Within r²SCAN, AgCr2Li3O6 (#12) is found to have a maximum local spin moment of 2.200 Bohr magnetons.
Within GGA-PBEsol, CoMnO6Sn2 (#146) (+3% biaxial strain in the (0001) plane) (remark: not the ground state) is found to have a maximum local spin moment of 4.036 Bohr magnetons.
La2NiO6V (#14) was studied in PBE+U, where its maximum local spin moment equals 1.770 Bohr magnetons.
A sheet of BiVBr6 (+2% uniaxial strain along a shortest lattice vector) was studied in WC, where its maximum local spin moment equals 1.857 Bohr magnetons.
CrNaS4Te (#10) (-4.5% uniaxial strain along [010], other dimensions held) was studied in GGA-PBE, where its maximum local spin moment equals 2.823 Bohr magnetons, its strain energy equals 16.13 meV per atom and its uniaxial stress (+ tensile, − compressive) equals -4.892 GPa.
Sr3B2V3O12 (P-62m) was studied in r²SCAN, where its maximum local spin moment equals 1.100 Bohr magnetons.
Within HSE, Cd2MnSeTe2 (#44) (-2% biaxial strain in the (001) plane) is found to have a maximum local spin moment of 4.465 Bohr magnetons.
Within PBE+U, GdCo8P5 (Pmmn) is found to have a maximum local spin moment of 6.910 Bohr magnetons.
Al3NiO6 (#7) was studied in r²SCAN, where its maximum local spin moment equals 1.000 Bohr magnetons.
Cr3MnO8Zn (#186) was studied in r²SCAN, where its maximum local spin moment equals 4.170 Bohr magnetons.
Within HSE, CuF8Na4Pd (#2) (+2.4% biaxial strain in the (001) plane, other dimensions held) is found to have a maximum local spin moment of 0.813 Bohr magnetons.
Within r²SCAN, Mn4O15Pb5Zr (#25) is found to have a maximum local spin moment of 2.940 Bohr magnetons.